Calculated properties

3C-SiC in F-43m, P on Si's site, 3C polytype, charge +1, Td symmetry, atom: the defect's P, with 4 C as neighbours; HSE06 at r²SCAN's lattice; largest wavenumber from the one-atom partial Hessian (rest of the lattice frozen): 525 cm⁻¹
c-silicon, complex formed by F in an interstitial position and substitutional S, charge +1, C1 symmetry, atom: the defect's F, with 1 Si as neighbours; DFT (r2SCAN); largest wavenumber from the one-atom partial Hessian (rest of the lattice frozen): 676 cm⁻¹; single-atom vibrational frequency along the axis of intermediate stiffness with all other atoms frozen: 120 cm⁻¹; Einstein wavenumber along the softest principal axis (all other atoms fixed): 102 cm⁻¹